First-principles data

Task: estimate the DFT-PBE result for Pb₃La₅Se (P6₃/mcm).
Answer: ΔEf -0.96 eV per atom

Task: estimate the DFT-r2SCAN result for a (100)-oriented Pd₂RbS₂ surface (I4/mmm).
Answer: surface energy σ 0.18 J m⁻²

Q: What does r²SCAN (Freysoldt) give for threefold-coordinated oxygen vacancy adjacent to two Sc atoms in 4 nm HfO₂ on 4.5 nm SiO₂?
A: The E_bind is 1.63 eV, the memory window is 2.62 V, the log₁₀(retention time/s) is 11.2 and the log₁₀ of the erasing time in s is -2.45.

Task: estimate the r²SCAN+rVV10 result for α-Cs2CdI4 (P21/m).
Answer: mass density 4.43 g/cm^3, formation energy with respect to competing phases -5 meV atom⁻¹ and cohesive energy 2.59 eV per atom

Q: What does r²SCAN with independent particles and HSE06's gap, at 589 nm give for ilmenite-type BiNaO₃ (gap: HSE06, wavelength: 589, thickness: 500)?
A: The sub-direct-gap refractive index n(589 nm) is 2.12 and the double refraction at 589 nm (if that is longer than the direct-gap wavelength) is 0.109.

Q: What does DFT-PBE give for AuBa (Fm3̄m)?
A: The magnetization M is 0.00 μ_B/atom.

Task: estimate the PBEsol against the same structure result for Ti2ZnN (P63/mmc) (compare: structure).
Answer: PBEsol energy above the lower-energy polymorph reported for this attempt 42 meV atom⁻¹

Task: estimate the DFT-r2SCAN result for Al₂BaSi₂ (I4/mmm).
Answer: magnetization M 0.00 μ_B/atom

Q: What does r²SCAN+rVV10 give for a (110)-oriented PbPtLi₂ surface (F4̄3m)?
A: The surface energy σ is 0.87 J m⁻².

Q: What does RPBE give for a (121)-oriented Cu₄Tm₃Ge₄ surface (Immm)?
A: The E_ads(H) from RPBE is -0.30 eV.

Task: estimate the r²SCAN+rVV10 result for ZrSn2S6 (P-31m).
Answer: ΔEf -0.87 eV per atom

Task: estimate the DFT-r2SCAN result for MgPt2TiO4 (C2/m).
Answer: calculated energy gap 0.00 eV